DFT results

Calculations on the reaction C4H9S* + H2 → BuSH + H* at a full inhibitor layer of butanethiol (bound by BuSH + OH* → C4H9S* + H2O; 3.0 per nm²) on hydroxylated monoclinic ZrO2(-111) with 4.5 bridging OH nm⁻² (lateral cell area: 1.33 nm²) with r2SCAN+rVV10 (remark: the reference surface relaxed to a lower form; the surface rearranged as it relaxed) yield a dTS(H–S) of the bond formed in the reaction of 1.37 angstrom, a dTS(H–Zr) of the bond formed in the reaction of 1.94 angstrom, a H-H separation in the transition state, bond broken in the reaction of 1.75 angstrom, a shorter of the two scissile sulfur–zirconium bond distances at the transition state of 2.88 angstrom, a sulfur–zirconium distance in the transition state for the longer of the two such bonds broken in the reaction of 4.37 angstrom and a lower bound on the imaginary frequency along the reaction coordinate at the transition state of 109 1/cm.